Simulation summary

Crystal & Case & Functional & Remark & Shortest bond from adsorbate Cl to surface Zr [Å] & Shortest bond from adsorbate Mo to surface O [Å] & Shortest hydrogen bond (O-H···O, from the surface's H to the acceptor) [Å] & Largest change in Mo-Cl bond length on adsorption [Å] & Largest change in Mo-O bond length on adsorption [Å] \\
\hline
MoOCl4 adsorbate on a hydroxylated monoclinic ZrO2(-111) surface with a bridging OH coverage of 4.5 per nm² & molecularly adsorbed at 0.75 per nm² & r2SCAN+rVV10 & a bond of the surface opens & 2.64 & 2.06 & 1.86 & 0.314 & 0.027 \\